First-principles data

| formula | space group | method | remark | formation energy [eV atom⁻¹] |
|---|---|---|---|---|
| RbKCuAs | Ama2 | LDA | doubtful: it includes the strain energy of another functional's geometry | -0.33 |
| Ag3Al | C2/c | mBEEF | doubtful: it includes the strain energy of another functional's geometry | -0.11 |